Task: estimate the r2SCAN-L result for ordered NbNiGe0.5Si0.5 [P4mm].
Answer: N(E) within ~0.2 eV of EF 0.834 states/eV per atom